Calculated properties

| Formula | Case | Functional | Remark | Eel(S = 0) − Eel(S = 1) [eV] |
|---|---|---|---|---|
| gaseous NbOCl | name: chlorooxoniobium | ωB97M-V//ωB97X-D3(BJ) | the singlet is spin-contaminated, so the true gap is probably about twice this | 0.28 |